Formula & Symmetry & Case & observed & Method & Remark & Result \\
\hline
trigonal Mg$_2$In$_2$Se$_3$Te$_2$ & No. 164 & - & - & HSE06+D3(BJ) & - & calculated direct band gap 2.039 eV; harmonic average of the effective mass of holes over crystal directions 0.333 m_0 \\
trigonal SiGe$_7$ & No. 156 & - & - & HSE06 & - & calculated direct band gap 0.691 eV \\
monoclinic MgCdHgZnS$_4$ & No. 6 & - & - & PBEsol & - & calculated direct band gap 1.164 eV \\
LiLuS2 & R-3m & - & - & HSE06 & - & calculated direct band gap 4.174 eV; harmonic average of the effective mass of holes over crystal directions 0.807 m_0 \\
tetragonal BeCdGe$_2$P$_4$ & No. 82 & - & - & HISS & - & calculated direct band gap 2.326 eV; harmonic average of the effective mass of holes over crystal directions 0.263 m_0 \\
monoclinic NaYAs$_2$O$_7$ & No. 5 & +1% uniaxial deformation along [100] & - & DSH & - & calculated direct band gap 8.204 eV \\
orthorhombic HfO$_2$ & No. 31 & sheared by +1.12% between the [100] and [010] axes & unstrained HfO2 (phase not stated): smallest direct gap 5.9 eV & r2SCAN & - & calculated direct band gap 4.626 eV \\
rhombohedral Mg$_2$CdHg$_4$S$_7$ & No. 160 & +1.5% equibiaxial strain in (0001) & - & HSE06 & - & calculated direct band gap 1.067 eV; elastic strain energy 3.612 meV atom⁻¹; half-trace of the in-plane stress tensor (compression negative) 1.540 GPa \\
tetragonal Cu$_2$AlBSe$_4$ & No. 82 & -1.5% uniaxial deformation along [001] & - & HSEsol & - & calculated direct band gap 2.466 eV; elastic strain energy 0.922 meV atom⁻¹; applied uniaxial stress (σ > 0 for tension) -1.026 GPa \\
orthorhombic Zn$_3$TeS$_2$ & No. 24 & - & - & DD-r2SCANH & - & calculated direct band gap 2.247 eV \\
monoclinic Mg$_3$CdHg$_2$Se$_6$ & No. 12 & constrained to the Mg$_3$CdHg$_2$S$_6$ lattice & - & HSE06 & - & calculated direct band gap 2.191 eV \\
BaScSiF & P4/nmm & +1.5% biaxial strain in the (100) plane, other dimensions held & - & HISS & - & calculated direct band gap 1.583 eV; elastic strain energy 3.638 meV atom⁻¹; half-trace of the in-plane stress tensor (compression negative) 1.500 GPa \\
rhombohedral La$_2$Sc$_2$InN$_5$ & No. 160 & - & - & HSE06 & - & calculated direct band gap 1.523 eV \\
monoclinic Sc$_2$YGaN$_4$ & No. 12 & - & - & r2SCAN+SOC & - & calculated direct band gap 1.570 eV \\
monoclinic BiSb$_3$S$_6$ & No. 8 & at 1.5 GPa & - & LDA & doubtful: the gap is so narrow that the bands may be crossed or inverted & calculated direct band gap 0.106 eV \\
trigonal HfPtSSe$_3$ & No. 156 & - & - & MS1 & - & calculated direct band gap 1.180 eV \\
rhombohedral CdInAsS & No. 160 & - & - & B3PW91 & - & calculated direct band gap 1.068 eV \\
LiNbO3-type ZnTiO3 & R3c & -3% biaxial strain in the (0001) plane & unstrained ZnTiO3 (R-3): band gap 3.1 eV & HSE06 & - & calculated direct band gap 4.540 eV \\
trigonal ZrSn$_2$S$_3$Se$_3$ & No. 156 & +1.5% uniaxial deformation along [11$\bar{2}$0] & - & sX-LDA & - & calculated direct band gap 1.658 eV; elastic strain energy 1.995 meV atom⁻¹; applied uniaxial stress (σ > 0 for tension) 1.752 GPa \\
monoclinic Ag$_2$VPO$_6$ & No. 12 & at 2 GPa & - & r2SCAN+D3(BJ)-ATM & - & calculated direct band gap 2.057 eV \\
rhombohedral Li$_3$MoO$_3$F$_3$ & No. 146 & at 6 GPa & - & DD-r2SCANH & - & calculated direct band gap 7.618 eV \\
WMo3SSe7 & P3m1 & at 3 GPa & - & evGW0@r2SCAN & - & calculated direct band gap 1.490 eV \\
K2Mg3GeP4 & C222 & - & - & SCAN & - & calculated direct band gap 1.566 eV \\
rhombohedral Sr$_2$AuAs & No. 160 & - & - & PBEsol0 & - & calculated direct band gap 1.497 eV \\